Calculated properties

* P substituting for Ge or Si at the CoSi2(001)/Si0.5Ge0.5(001) interface, 1.62×10¹⁴ per cm²: r2SCAN (remark: an idealized interface; this method failed its lab check) electron barrier 0.17 eV, hole barrier 0.43 eV